Computed values

α-cristobalite SiO2(101) with 4.9 single silanols per nm², reaction O-Si(OEt)3* + H2O → O-Si(OH)(OEt)2* + EtOH (co-reactant's ligand exchange; following O-H* + Si(OEt)4 → O-Si(OEt)3* + EtOH; the grafted Si is bonded to one O of the surface), 1.63 nm² cell by transition-state theory on HSE06-D3(BJ)//r²SCAN+rVV10 (remark: r2SCAN+rVV10 missed its lab check on barriers; a higher saddle may lie on the way) → log10(rate/s⁻¹) per free site from the gas at 1 Torr, 100 °C -8.0, log10(rate/s⁻¹) per free site from the gas at 1 Torr, 200 °C -6.2, log10(rate/s⁻¹) per free site from the gas at 1 Torr, 300 °C -5.1, log10(rate/s⁻¹) per free site from the gas at 1 Torr, 400 °C -4.2, log10 k (s⁻¹) for barrier crossing from the adsorbed state, 100 °C -6.1, log10 k (s⁻¹) for barrier crossing from the adsorbed state, 200 °C -2.4